Calculated properties

Within PBEsol ΔSCF on r²SCAN+rVV10 geometries, a surface Si atom (bonded to H, Si and Ge, and to C of the adsorbate; 0.1 Å above the adsorbate-free surface's top heavy atom) beside reacted CO (inserted into a surface Ge-Si bond) on H/Si0.5Ge0.5(100)-(2×1) with two H per dimer, one on each atom (θ = 0.82 nm⁻²) (remark: one random arrangement of the alloy; other products may be lower) is found to have a Si 2p3/2 binding energy (referenced to the vacuum level of the adsorbate-free surface, calibrated to one measured line) of 104.27 eV and a ΔE_B(Si 2p3/2) relative to the substrate line of 0.19 eV.

Within transition-state theory on optB88-vdW//r²SCAN+rVV10, the reaction [C5H7O2]* + Hf(NMe2)4 → NMe2* + [C5H7O2]Hf(NMe2)3* (Hf(NMe2)4 = tetrakis(dimethylamido)hafnium) at a full inhibitor layer of acetylacetone (enol) (bound by Hacac → C5H7O2* + ½ H2; 3.3 per nm²) on bare Mo(110) (1.54 nm² cell, gas at 10 Pa) (remark: not checked against measurements; a higher saddle may lie on the way; an unconfirmed saddle; with estimated vibrations) is found to have a log10 of the forward rate constant from the adsorbed state (s⁻¹) at 250 °C of -18.4.

Within rev-vdW-DF2, the band of the rock of CH3 bonded to Si (mixed with the wag of SiH2 bonded to C and Si; 2 modes per cell) at the reacting site after the step SiH3CH3(g) → SiH2CH3* + H* (at an adatom and the nearest rest atom (bare Si and bare Si)) on clean Si(111)-2×2 with adatoms (simulation cell of 1.5 nm²) (remark: not checked against measurements; the product may have lower forms) is found to have an IR intensity per cell from the dynamic dipole normal to the surface of 73 km/mol.

Substitutional silicon on the indium site (Si_In) in InAs (defect charge of +1) was studied in DFT-r2SCAN, where its Si displacement from the ideal lattice site equals 0.00 Å.